First-principles data

* amorphous In-Ga oxide (In:Ga = 2:1), O atom (bonded to 3 In and 1 Ga; 2.49 Å from the defect) at an O vacancy (charge +2; the missing O was bonded to 2 In and 1 Ga; nearest metals Ga at 2.0 Å, In at 2.2 Å, In at 2.6 Å, In at 3.0 Å and Ga at 3.4 Å): DFT-r2SCAN (remark: such values missed their lab check; a learned potential made the glass) ¹⁷O quadrupolar coupling constant C_Q 2.78 MHz, quadrupole asymmetry parameter η 0.72
* a-SiBCN (8 at.% H, Si28B24N54C8H10 supercell), reaction B-N + CH3OH → B-OCH3 + H-N of one molecule with one B-N bond, at one representative 1.44 Å bond, attacked B coordinated to 2 N and 1 C, leaving N coordinated to 2 B and 1 Si at 117° and 121° to that bond: PBE0-D3(BJ) on r²SCAN+rVV10 geometries (remark: the glass is a bond-switching model; this glass's gap and easiest reactions may be those of defects; the attacked bond doesn't fully break) theoretical supercell bandgap at the Γ point in the transition state 4.47 eV, theoretical Γ–Γ gap of the periodic cell in the product configuration 4.10 eV
* palladium silicide in P-62m, Ni_i defect: optB86b-vdW on r²SCAN geometries (remark: not checked against measurements; it pushes an atom of Pd off its site) E_sol(Ni) vs. bulk Ni 0.50 eV
* aluminum nitride, N_i defect, total magnetic moment 1 μB for q = +2 and 2 μB for q = +1: DFT-r2SCAN (remark: one charge would lose its carrier to a band; such barriers missed their lab check, and real ones can be far lower) classical hole-capture energy barrier from the crossing of the configuration-coordinate curves, initial charge +1 0.23 eV
* RuTi in Pm-3m, F_i defect, ground-state configuration, F adjacent to 2 Ru and 4 Ti: DFT-r2SCAN minimum F-Ru distance 1.97 Å, minimum F-Ti distance 2.23 Å, separation of the fluorine atom from the closest ideal F-neighboring ruthenium lattice site 1.53 Å
* clean α-Al2O3(1-102) surface, etch step *AlCl + HCl(g) → *AlCl-Cl + H (on 1 O) (HCl splitting its H-Cl bond; once the site has reacted with 1 HCl), 1.22 nm² surface cell: r²SCAN+rVV10 (remark: other bonds change too) ZPE correction to the reaction energy (separated reactants → product) 0.16 eV
* 1.4×10²¹ cm⁻³ Cd-doped GaAlAs2 (P-4m2 host, Ga-site dopant fraction 12.5%), non-SOC calculation, ordered alloy host at its undoped r2SCAN lattice constants, periodic neutral impurity array: DFT-r2SCAN (remark: not checked against measurements) EV − EF (undoped host with the same number of holes in jellium) 0.285 eV
* clean Si(100)-p(2×2) surface with asymmetric dimers, C atom (in C12H29N3Ta; bonded to 3 H and C; 4.4 Å above the adsorbate-free surface's top heavy atom; one of 5 alike) of reacted Ta(NtBu)(NEt2)3 (split into C12H29N3Ta (on Si) and C4H10N (on Si)), at a coverage of 0.42/nm²: PBEsol ΔSCF on r²SCAN+rVV10 geometries (remark: its lab check passed, but had no case like this; other products may be lower) BE(C 1s) relative to E_vac of the surface prior to adsorption (single-line experimental calibration) 290.61 eV
* Si(NHSiH3)(NH2)2-NH2 + HF reaction in water (Si–N bond breaking, silicon nitride cluster model), associative pathway, 3 additional explicit waters, etchant concentration 1 mol/L: ωB97M-V/SMD//B3LYP-D4 (remark: this method missed its lab check; ωB97M-V's Si-N barriers are far below those from measured etch rates) ΔG‡ at 25 °C (maximum rise in G from the reactants or any prior on- or off-path minimum) 19.5 kJ mol⁻¹, log10 of the per-bond transition state theory rate in s⁻¹ at 25 °C in 1 M etchant 9.4
* 4H-SiC(000-1), with one H on each top C atom, after replacing 1.0 H per nm² by Cl, 0.98 nm² cell: HSE06//r²SCAN+rVV10 (remark: on the hexagonally stacked one of this polytype's two terraces; r2SCAN+rVV10 missed its lab check on level shifts) E_vac(modified) − E_vac(unmodified), each relative to the potential deep in the slab 0.47 eV
* amorphous Ga-Zn-O with Ga:Zn = 1:1, O atom (bonded to 2 Ga and 1 Zn; 2.68 Å from the defect) at interstitial H (charge -1; as H on metal; nearest metals Ga at 1.6 Å, Zn at 2.1 Å, Ga at 2.9 Å, Zn at 3.0 Å and Zn at 3.3 Å): DFT-r2SCAN (remark: not checked against measurements; a learned potential made the glass; usually not the lowest form at this charge; without the cell's charged background, about 0.2 eV higher per unit of positive charge; with the core hole its sign may differ) O 1s binding energy shift in the initial-state approximation, relative to the O mean in the pristine film -0.02 eV, initial-state contribution to the O 1s binding energy shift, referenced to the same atom with no defect present -0.28 eV
* clean Ru(10-10) surface after uptake of 1.1 S atoms/nm², 0.92 nm² surface cell: r²SCAN+rVV10 (remark: from a provisional projection; r2SCAN+rVV10's magnetism here may be an artefact) mean S-Ru ICOHP for added sulfur bonded to 4 Ru -2.59 eV, average S–Ru ICOBI of added S atoms coordinated to 4 Ru 0.42
* am-HfO2 with a surface F concentration of 6.7 at./nm², O atom (bonded to O and 2 Hf of the surface) of adsorbed atomic O, at a coverage of 0.84/nm²: r²SCAN ΔSCF on r²SCAN+rVV10 geometries (remark: not checked against measurements; one small patch, and a learned potential made the glass; the surface is metastable, as it has a lower form; a bond of the surface opens) O 1s BE shift, initial-state part (reference: O bonded to 2 H in gas-phase H2O) 1.81 eV
* oxygen vacancy with F added, close to the interface between Al2O3 and Ga-terminated GaAs(001), 0.1 Å into the amorphous Al2O3 from interface 1, the upper cation-terminated (001) face of GaAs against Al2O3: HISS (remark: one site in one model; not checked against measurements) Eb(F) at constant q = -1 (vs. free F atom, Eb > 0 means bound) 6.38 eV
* gaseous Co(MeCp)(chd)⁻, anion of: (1,3-cyclohexadiene)(methylcyclopentadienyl)cobalt: ωB97M-V//ωB97X-D3(BJ) ground state multiplicity M 2
* SiMe3(NMe2) adsorbed on α-cristobalite SiO2(101) with 4.9 Cl per nm², adsorbed without dissociation, 0.61/nm²: r²SCAN+rVV10 surface distortion energy 0.01 eV, ΔE_def of the adsorbate 0.01 eV, interaction energy between the distorted adsorbate and distorted surface -0.43 eV, ΔEc,nl on adsorption (nonlocal dispersion term) -0.31 eV
* P42/nmc La:HfO2 (6.25% La on the cation sublattice, 1.56% compensating V_O on the O sublattice, dopants filling adjacent (010) cation planes in sequence, indexed in the polar-phase cell), variable-cell relaxation to zero stress, Hf30La2O63 supercell: DFT-r2SCAN (remark: not checked against measurements; the tetragonal cell is distorted, and is tetragonal only on average) mean optical dielectric constant 4.70
* F-43m SiGe containing 7.3×10²⁰ cm⁻³ of Se_Si defects (3.12% of Si sites), ordered alloy at its undoped r2SCAN lattice constants, regularly spaced neutral dopants with local -43m symmetry, without spin-orbit effects: DFT-r2SCAN (remark: not checked against measurements; its carriers are neither clearly free nor bound) theoretical average energy of the dopant-induced band in the gap above Ev 0.72 eV, theoretical lowest energy of the dopant-induced band in the gap, referenced to the top of the valence band 0.23 eV, theoretical high-energy edge of the impurity band in the forbidden gap, measured from the top of the valence band 0.90 eV, filling fraction of the dopant-induced band in the gap 93 %, fraction of the in-gap impurity band localized on Se 12 %, proportion of the impurity-induced gap states on the selenium atom's nearest neighbours 43 %
* deposition of MoSi2(s) from MoI4(g) and 12 SiH2Cl2(g), releasing 8 SiHCl3(g), 2 SiI2(g) and 8 H2(g): ωB97M-V with measured sublimation enthalpies and rev-vdW-DF2's formation energy of the solid (remark: this method missed its lab check) ΔH_298K for the reaction -2.10 eV
* amorphous Ga2O3, O atom (bonded to 3 Ga; 2.41 Å from the defect) at an O vacancy holding one H (charge -1; as H on metal; the missing O was bonded to 3 Ga; nearest metals Ga at 1.5 Å, Ga at 1.7 Å, Ga at 2.0 Å, Ga at 3.1 Å and Ga at 3.3 Å): DFT-r2SCAN (remark: such values missed their lab check; a learned potential made the glass; metals trap two of the electrons; the sign means little, as η is near 1) ¹⁷O quadrupolar coupling constant C_Q 4.10 MHz, quadrupole asymmetry parameter η 0.90
* sinoite (disilicon dinitride oxide), Cu_Si defect, total magnetic moment 3 μB for q = 0 and 2 μB for q = -1: DFT-r2SCAN (remark: such values missed their lab check) emission bandwidth at 0 K for electron capture by a center of charge 0 0.49 eV
* anatase titanium dioxide, vanadium dopant on a Ti site, charge +2, spin 1/2, about C1 symmetry, nucleus: O with 3 Ti at 1.91 to 2.00 Å, 2.72 Å from the atom with the most spin, mean of 2 alike: PBEsol on HSE06 geometries (remark: a lower, rearranged state exists; the sign means little, as η is near 1) ¹⁷O NQCC -1.01 MHz
* amorphous InGaZnO4 of low density (5.53 g/cm³), In atom (neighbours O at 2.04, 2.13, 2.13, 2.17 and 2.17 Å; nearest metal Zn at 3.01 Å; 4.26 Å from the defect) at an O vacancy with one H 2.6 Å away (charge 0; as H on metal; the missing O was bonded to 1 Ga and 3 Zn; the metals nearest to the vacant site are Ga at 2.0 Å, Zn at 2.3 Å, Zn at 2.6 Å, Zn at 2.8 Å and Zn at 3.3 Å): DFT-r2SCAN (remark: not checked against measurements; a learned potential made the glass; the structure isn't a minimum in HSE06; it may ionize in a larger cell; this method's Ga and In couplings were 30 to 70% too small in two measured radicals; the isotropic part lacks core polarization; this form is never the stable one in HSE06) ¹¹⁵In Fermi contact hyperfine coupling 278 MHz, ¹¹⁵In A-tensor principal value (smallest by absolute value) 275 MHz, ¹¹⁵In hyperfine coupling tensor principal component (intermediate in magnitude) 276 MHz, strongest principal hyperfine coupling to the indium-115 nucleus 283 MHz
* (110)-oriented α-PdCl2, reaction Pd* + 2 Cl* + 2 H(Me2amd)(g) → Pd vacancy + Pd(Me2amd)2(g) + 2 HCl(g) (Me2amd = N,N'-dimethylacetamidinate) at a top Pd atom (originally bonded to 4 Cl), 1.55 nm² surface cell: r²SCAN+rVV10 (remark: this method missed its lab check on which materials etch) total reaction energy per atom removed 4.45 eV